Computed values

When 2H-BaMnO3 (P63/mmc) is calculated with GGA-PBE (remark: doubtful: it includes the strain energy of another functional's geometry), the relative energy vs. the P63mc polymorph is 0.11 meV atom⁻¹.
We ran LDA on rock-salt gallium telluride (#225) (remark: doubtful: it includes the strain energy of another functional's geometry) and found that its relative energy vs. the P63mc polymorph is 37.00 meV atom⁻¹.
When NdAuPb (#194) is calculated with SevenNet-0 (machine-learned potential), the relative energy vs. the P63mc polymorph is 74.90 meV atom⁻¹.
We ran GGA-PBE on zinc-blende ZnS (#216) (remark: doubtful: it includes the strain energy of another functional's geometry) and found that its relative energy vs. the P63mc polymorph is -1.33 meV atom⁻¹.
When SiC (P63/mmc) is calculated with r²SCAN (remark: doubtful: it includes the strain energy of another functional's geometry), the relative energy vs. the P63mc polymorph is 888.0 meV atom⁻¹.
We ran GGA-PBE on WN (tungsten mononitride) (#194) (remark: doubtful: it includes the strain energy of another functional's geometry) and found that its relative energy vs. the P63mc polymorph is -1.66 meV atom⁻¹.
When GaN (gallium nitride) (#187) is calculated with PET-OMat-S (machine-learned potential) (remark: doubtful: it includes the strain energy of another functional's geometry), the relative energy vs. the P63mc polymorph is 625.8 meV atom⁻¹.
When zinc-blende GeC (F-43m) is calculated with GGA-PBEsol, the relative energy vs. the P63mc polymorph is 0.41 meV atom⁻¹.
We ran LDA on SnS2 (tin disulfide) (#194) (remark: doubtful: it includes the strain energy of another functional's geometry) and found that its relative energy vs. the P63mc polymorph is 273.0 meV atom⁻¹.